Computed values

Within r2SCAN-D4//ωB97X-D3(BJ), the gas-phase dissociative ionization e⁻ + Rh(iPr-amd)(CO) → Rh(CO) + iPr-amd⁺ (rearranged) + 2 e⁻ (iPr-amd: N,N'-diisopropylacetamidinato) (remark: not checked against measurements) is found to have a thermodynamic threshold (T = 0 K) of 9.06 eV.